* clean Si0.5Ge0.5(001)-2×1, strained to the lattice of Si (−2.0%), reaction S (adatom) + Si (top layer) → S (top layer) + Si (adatom) (an adatom's exchange into the top layer), 2.36 nm² cell: RPBE//r2SCAN+rVV10 (remark: not checked against measurements; one random arrangement of the alloy) reaction energy 0.43 eV
* reaction Al(acac)(CH3)2* → Al(CH3)2* + acac* on Al/Cu-terminated θ-CuAl2(101), acac: acetylacetonate: rev-vdW-DF2 (remark: this method puts whole depositions too far uphill) reaction energy with each species adsorbed separately 0.41 eV
* elementary step CH3N(C)CH2CH(CH3)O* + * → CH3N(C)CH2C(CH3)O* + H* on Ni(111): rev-vdW-DF2 (remark: not checked against measurements) reaction energy with each species adsorbed separately 0.34 eV
* CF3C(O)2CHC(CF3)O* fragmentation step giving CHC(CF3)O* + CF3C(O)O* on an Rh(100) slab: rev-vdW-DF2 (remark: not checked against measurements) reaction energy with each species adsorbed separately -0.93 eV
* α-cristobalite SiO2(101) with a single-silanol density of 4.9 nm⁻², reaction O-W(NtBu)2(NMe2)* + H → O-W(NtBu)2(NMeCH2)* + H2 (hydrogen abstraction by a radical; following O-H* + W(NtBu)2(NMe2)2 → O-W(NtBu)2(NMe2)* + HNMe2; the grafted W is bonded to one O of the surface), 1.63 nm² cell: RPBE//r2SCAN+rVV10 (remark: not checked against measurements) energy of the separated products relative to the separated reactants -0.69 eV, ΔE (separated reactants → adsorbed products, before desorption) -0.67 eV, desorption energy E_des of the gaseous product -0.02 eV
* GaSb (110) surface, otherwise clean, reaction H* + H* → H2(g) (recombinative desorption) at two top atoms that face each other across a trough (Ga-H and Sb-H), 1.58 nm² cell: HSE06-D3(BJ)//r2SCAN+rVV10 (remark: not checked against measurements) reaction energy with products at infinite separation -0.33 eV, energy of reaction to the adsorbed products (desorption not included) -0.43 eV, E_des of the gaseous product 0.11 eV
* the reaction AlH(CH3)2* → Al(CH3)2* + H* on Al/Ni-terminated NiAl(110) precovered with 3.0 Me-amd per nm², 1.64 nm² cell, Me-amd: N,N'-dimethylacetamidinate: r2SCAN+rVV10//rev-vdW-DF2 (remark: this method puts whole depositions too far uphill) reaction energy with each species adsorbed separately -0.62 eV
* SiClI3* → SiI3* + Cl* on Co/Si-terminated CoSi2(110): rev-vdW-DF2 (remark: not checked against measurements) reaction energy with each species adsorbed separately -1.12 eV
* the reaction CH3Cl* → CH3* + Cl* on Si-terminated Mo5Si3(110): rev-vdW-DF2 (remark: not checked against measurements) reaction energy with each species adsorbed separately -1.92 eV
* the reaction HfCp2NCl* → HfCp2Cl* + N* on Hf/N-terminated HfN(100): RPBE//rev-vdW-DF2 (remark: this method puts whole depositions too far uphill) reaction energy with each species adsorbed separately 2.93 eV
* the reaction H2* → 2 H* on Ir(211) precovered with 2.2 (EtCp) per nm², 1.82 nm² cell: rev-vdW-DF2 (remark: not checked against measurements) reaction energy with each species adsorbed separately -1.19 eV
* SiI3N(CH3)2* → SiI2N(CH3)2* + I* on Si/Ti-terminated Ti5Si3(0001): RPBE//rev-vdW-DF2 (remark: not checked against measurements; the program warned about an electronic state) reaction energy with each species adsorbed separately -3.52 eV
* the reaction Mo(cyclo[CCHCHCHCH])(Cp)* → Mo(Cp)* + cyclo[CCHCHCHCH]* on Mo/Si-terminated tetragonal MoSi2(110): RPBE//rev-vdW-DF2 (remark: this method puts whole depositions too far uphill; an adsorbate's ring lies on the surface, and has nearly left its metal) reaction energy with each species adsorbed separately 0.11 eV
* (110)-oriented germanium in which every top surface atom carries one H atom, etch step (*Ge)(*GeH)2GeH + Br(g) → (*Ge)(*GeH)2Ge• + HBr(g) (Br• taking H), 1.36 nm² cell: RPBE//r2SCAN+rVV10 (remark: not checked against measurements; other bonds change too; without the halogen atom's spin-orbit coupling) energy of the separated products relative to the separated reactants -0.95 eV, energy of the adsorbed products relative to the separated reactants -0.97 eV
* the reaction N2H4* → 2 NH2* on Mo(321) precovered with 12.6 NH per nm², 1.11 nm² cell: r2SCAN+rVV10//rev-vdW-DF2 (remark: not checked against measurements) reaction energy with each species adsorbed separately -4.31 eV
* amorphous-phase SrTiO3, reaction Sr-O + NH3 → Sr-NH2 + H-O of one molecule with one Sr-O bond, at one 2.5 Å bond picked as typical, with the attacked Sr bonded to 8 O, and the leaving O to 1 Ti and 3 Sr at angles of 94°, 106° and 114° to the bond: rev-vdW-DF2 on r2SCAN+rVV10 geometries (remark: the same calculation in r2SCAN+rVV10 missed its lab check on reaction energies; a learned potential made the glass; other bonds change too; the search is unsure in glasses with a metal) reaction energy relative to the gas-phase molecule and the pristine glass (negative = exothermic) 1.54 eV